formula; system; method; remark; equi-biaxial in-plane strain ε_∥ in CuBiP2Se6 [%]; absolute vacuum-level offset across a lone CuBiP2Se6 layer on this lattice [V]; equi-biaxial in-plane strain ε_∥ in ZrSe2 [%]
heterostructure of monolayer ZrSe2 on polar monolayer CuBiP2Se6; √3×√3 on 1×1 cells, rotated by 30°, the polar layer strained to fit; r2SCAN+rVV10; not checked against measurements; 0.14; 0.288; 0.00